First-principles data

gas-phase dissociation TiF4(NMe3)⁺ (in loosely held pieces) → TiF4⁺ + NMe3 | ωB97M-V//ωB97X-D3(BJ) (remark: not checked against measurements) | energy change on dissociation at 0 K 6.81 eV
anion dissociation (GeFBr₂⁻ → GeBr₂⁻ + F, gas phase) | ωB97M-V//ωB97X-D3(BJ) (remark: not checked against measurements) | energy change on dissociation at 0 K 5.48 eV
gas-phase dissociation AlMe2(NEtMe)⁻ → AlMe2 + NEtMe⁻ | ωB97M-V//ωB97X-D3(BJ) (remark: not checked against measurements; the ion is at best metastable) | energy change on dissociation at 0 K 3.24 eV
gas-phase dissociation TiCl2(OEt)⁺ → TiCl(OEt)⁺ + Cl | ωB97M-V//ωB97X-D3(BJ) (remark: not checked against measurements) | energy change on dissociation at 0 K 3.53 eV
Fe(CO)₃(NH₃)⁺ formation via neutral loss of CO from Fe(CO)₄(NH₃)⁺ in the gas phase | ωB97M-V//ωB97X-D3(BJ) (remark: not checked against measurements; far from the other functionals; the double hybrid and the other functionals disagree; a ground state's spin is unsure) | energy change on dissociation at 0 K 0.61 eV
gas-phase dissociation WO2(NEtMe)2⁺ → WO(NEtMe)2 + O⁺ | ωB97M-V//ωB97X-D3(BJ) (remark: not checked against measurements) | energy change on dissociation at 0 K 12.77 eV
the gas-phase dissociation IrOI2⁺ → IrOI + I⁺ | ωB97M-V//ωB97X-D3(BJ) (remark: not checked against measurements; includes a large, rough spin-orbit shift; unsure, as CCSD(T) disagrees; a ground state's spin is unsure; spin-contaminated) | energy change on dissociation at 0 K 3.38 eV
the gas-phase dissociation SeCl(OMe)⁺ → SeCl + OCH3⁺ (rearranged) | ωB97M-V//ωB97X-D3(BJ) (remark: not checked against measurements) | energy change on dissociation at 0 K 0.74 eV